DFT results

When a vacant O site paired with Si-site P in tetragonal hafnium(IV) silicate (I41/amd) (charge +1, atom: P with 3 O at 1.60 to 1.61 Å, part of the defect) is calculated with r2SCAN meta-GGA, the QTAIM atomic charge of P in the ground state is 2.29 e. We ran r2SCAN meta-GGA on antisite P on the In sublattice paired with In-site Cd in zinc-blende indium monophosphide (in the q = -1 charge state) and found that its q_Bader(P) for one atom 1.2 Å from the defect center is -0.55 e, its q_Bader(P) for one atom 1.7 Å from the defect center is -0.02 e, its q_Bader(P) for one atom 2.6 Å from the defect center is -0.58 e, its q_Bader(P) for one atom 3.0 Å from the defect center is -0.74 e, its q_Bader(In) for one atom 3.3 Å from the defect center is 0.83 e and its q_Bader(P) for one atom 3.5 Å from the defect center is -0.58 e. We ran r2SCAN meta-GGA on P diffusing interstitially in orthorhombic iridium monosilicide (Pnma) (kick-out ground state P_Si, highest-energy saddle point along [010], nearest neighbours of P: 5 Ir, 3 Si, Si host atoms displaced from lattice positions) and found that its q_Bader(P) is -0.25 e and its QTAIM atomic basin volume of P is 13.1 Å³. We ran r2SCAN meta-GGA on a H interstitial paired with Ga-site Si in zinc-blende gallium monophosphide (F-43m) (in the q = 0 charge state) and found that its 3-atom average of the P net atomic charge (Bader) at 2.3 Å from the defect center is -1.00 e, its 3-atom average of the Ga net atomic charge (Bader) at 2.9 Å from the defect center is 0.82 e, its q_Bader(P) for one atom 3.4 Å from the defect center is -0.83 e, its 3-atom average of the P net atomic charge (Bader) at 3.5 Å from the defect center is -0.79 e, its 4-atom average of the Ga net atomic charge (Bader) at 4.1 Å from the defect center is 0.80 e and its 3-atom average of the P net atomic charge (Bader) at 5.2 Å from the defect center is -0.80 e.